Calculated properties

LDA predicts that CuSe (P4/nmm) has a N(E) within ~0.2 eV of EF of 0.671 states/eV per atom and an average Fermi velocity of 4.815 10⁵ m/s. r²SCAN predicts that a (010)-oriented film of TaNb3Ru4 (about 12 Å thick (on the ordered crystal's own axes), with W for the outermost Nb) has a N(E) within ~0.2 eV of EF of 0.783 states/eV per atom. RPBE predicts that HfTi2N3 (Immm) has a N(E) within ~0.2 eV of EF of 0.418 states/eV per atom. vdW-DF predicts that Li4MgHg2Ge (R3m) has a N(E) within ~0.2 eV of EF of 0.236 states/eV per atom. PBEsol gives a TaTiC2(110) slab (P4/mmm) (4.4 Å film) a N(E) within ~0.2 eV of EF of 0.366 states/eV per atom. PBE gives a Pt2GeSi(010) slab (P21/m) (5.5 Å film) a N(E) within ~0.2 eV of EF of 0.467 states/eV per atom. PBE predicts that the (100) surface of Co2HfSi2 (I4/mmm) (7.4 Å film) has a N(E) within ~0.2 eV of EF of 0.946 states/eV per atom. LDA gives a rock-salt LuBi(001) slab (6.2 Å film) (remark: doubtful) a N(E) within ~0.2 eV of EF of 0.089 states/eV per atom. PBE+D3(BJ) gives a sheet of PtSeTe (P3m1) (1 layer) a N(E) within ~0.2 eV of EF of 0.307 states/eV per atom. PBEsol predicts that WTiSi2 (Imm2) has a N(E) within ~0.2 eV of EF of 0.362 states/eV per atom and an average Fermi velocity of 5.251 10⁵ m/s. PBE predicts that an InBi(001) slab (P4/nmm) (15.0 Å film) (remark: doubtful) has a N(E) within ~0.2 eV of EF of 0.337 states/eV per atom. PBE predicts that the (10-10) surface of hcp Sr (P63/mmc) (7.2 Å film) has a N(E) within ~0.2 eV of EF of 1.409 states/eV per atom.